{"compound": "Al1 Cu2 Ni1", "space_group": "P3m1, #156", "method": "EAM (force field)", "remark": "without LO-TO splitting", "highest optical phonon frequency at Γ [cm⁻¹]": 299}